Calculated properties

* Pt2Pd2GeSi3 (Pm): PBEsol average of the 10 shortest interatomic distances from the Pd site 2.671 angstrom
* monoclinic CoCu2Pd3In6 (P2/m): PBE average of the 10 shortest interatomic distances from the Pd site 2.763 angstrom